Within r2SCAN+rVV10, h-GaTe is found to have a vibrational free energy (50 K) of 24 meV/atom, a vibrational free energy (100 K) of 17 meV/atom, a vibrational free energy (200 K) of -8 meV/atom, a vibrational free energy (298 K) of -45 meV/atom, a vibrational free energy (600 K) of -202 meV/atom and a vibrational free energy (1000 K) of -470 meV/atom.
ilmenite-type LiTaO3 [R-3] was studied in r²SCAN, where its vibrational free energy (50 K) equals 68 meV/atom, its vibrational free energy (100 K) equals 66 meV/atom, its vibrational free energy (200 K) equals 57 meV/atom, its vibrational free energy (298 K) equals 41 meV/atom, its vibrational free energy (600 K) equals -45 meV/atom and its vibrational free energy (1000 K) equals -214 meV/atom.
Within r²SCAN, KLa2NbO6 [C2/m] is found to have a vibrational free energy (50 K) of 56 meV/atom, a vibrational free energy (100 K) of 54 meV/atom, a vibrational free energy (200 K) of 42 meV/atom, a vibrational free energy (298 K) of 22 meV/atom, a vibrational free energy (600 K) of -77 meV/atom and a vibrational free energy (1000 K) of -265 meV/atom.
Within r2SCAN+rVV10, triclinic Nb2Se9 [P-1] is found to have a vibrational free energy (50 K) of 30 meV/atom, a vibrational free energy (100 K) of 25 meV/atom, a vibrational free energy (200 K) of 3 meV/atom, a vibrational free energy (298 K) of -29 meV/atom, a vibrational free energy (600 K) of -171 meV/atom and a vibrational free energy (1000 K) of -419 meV/atom.
Ca2Cr2O7 [P-1] was studied in r2SCAN+U, where its vibrational free energy (50 K) equals 69 meV/atom, its vibrational free energy (100 K) equals 67 meV/atom, its vibrational free energy (200 K) equals 58 meV/atom, its vibrational free energy (298 K) equals 41 meV/atom, its vibrational free energy (600 K) equals -46 meV/atom and its vibrational free energy (1000 K) equals -216 meV/atom.
Within r²SCAN, Pr2SnS5 [Pbam] is found to have a vibrational free energy (50 K) of 34 meV/atom, a vibrational free energy (100 K) of 31 meV/atom, a vibrational free energy (200 K) of 13 meV/atom, a vibrational free energy (298 K) of -15 meV/atom, a vibrational free energy (600 K) of -144 meV/atom and a vibrational free energy (1000 K) of -373 meV/atom.
cubic Cu6InO8 [Fm-3m] was studied in r²SCAN, where its vibrational free energy (50 K) equals 64 meV/atom, its vibrational free energy (100 K) equals 62 meV/atom, its vibrational free energy (200 K) equals 54 meV/atom, its vibrational free energy (298 K) equals 38 meV/atom, its vibrational free energy (600 K) equals -48 meV/atom and its vibrational free energy (1000 K) equals -219 meV/atom.
hexagonal EuGe3 [P63/mmc] was studied in r²SCAN, where its vibrational free energy (50 K) equals 20 meV/atom, its vibrational free energy (100 K) equals 14 meV/atom, its vibrational free energy (200 K) equals -14 meV/atom, its vibrational free energy (298 K) equals -53 meV/atom, its vibrational free energy (600 K) equals -216 meV/atom and its vibrational free energy (1000 K) equals -492 meV/atom.